Calculated properties

Ag3 F7 Fe1 (Cmmm, no. 65) / SCAN+rVV10 / calculated band-gap energy: 0.00 eV